First-principles data

r2SCAN, against HSE06's band edges predicts that a sodium interstitial defect in YBiAlRhO₆ in P-1 has a position of the defect's donor level below E_CBM of 1.05 eV, an acceptor ionization energy of 2.16 eV and a distance of the deepest charge transition level from the closer band edge of 1.05 eV. DFT (r2SCAN) gives Rb₂CdO₂ in P2₁/c a formation enthalpy of -1.23 eV/atom. DFT (r2SCAN) predicts that the (10-16) Sc₅Zr₅N₄ surface in P-3m1 has a surface energy σ of 1.48 J/m2. DFT (r2SCAN) predicts that BaMgSn in P4/nmm has a total magnetic moment per atom of 0.00 μB per atom. DFT (r2SCAN) gives Tb₄Ga₁₃ in P2/m an energy relative to competing phases of 36 meV atom⁻¹ and a total density of states (TDOS) at EF of 0.34 per eV per atom. DFT (r2SCAN) predicts that the (001) surface of CaSnO3 in Pnma has a surface energy σ of 1.39 J/m2. DFT (r2SCAN) gives Sc₄Zr₂SiN₈ in C2/m a ρ_calc of 4.73 g/cm^3, an energy relative to competing phases of 207 meV atom⁻¹, a cohesive energy of the solid of 6.42 eV/atom and a total density of states (TDOS) at EF of 0.01 per eV per atom. DFT (r2SCAN) predicts that Sc2Co5NiB in I4mm has an energy by which FM order is favored over the best competing order of 25 meV per magnetic atom. RPBE gives the (1 0 0) SmPd₂Pb surface in Pmma (remark: on (100), nearest to Pd) an E_ads(dissociated CH₄, adjacent fragments, RPBE) of 0.45 eV. DFT-PBEsol gives the (10-10) ditantalum carbide surface in P6₃mc a workfunction of 4.42 eV. DD-r2SCANH with spin-orbit coupling gives Ru₃SeS₅ in P2₁2₁2₁ an Eg^dir − Eg (DD-r2SCANH) of 0.07 eV. DFT (r2SCAN) gives TlAlAs₂ in I-42d a ρ_calc of 6.01 g/cm^3, an energy relative to competing phases of 56 meV atom⁻¹ and a cohesive energy of the solid of 3.13 eV/atom. hybrid DFT (HSE06) predicts that NaCoTiO₄ in Pmmn has a calculated smallest valence-to-conduction band separation at the same k-point of 3.75 eV. r2SCAN+rVV10 gives InAl₃S₄ in P2/m a ρ_calc of 2.86 g/cm^3, an energy relative to competing phases of 151 meV atom⁻¹ and a cohesive energy of the solid of 4.17 eV/atom. DFT (r2SCAN) gives the (1 0 0) Cs₁₆Ag₇Bi₈RhCl₄₈ surface in Fm-3m a surface energy σ of 0.22 J/m2. HSE06+D3 gives a neutral missing tellurium atom in LuYTe₃ in R3m (Te-rich limit) an energy of formation of 3.86 eV.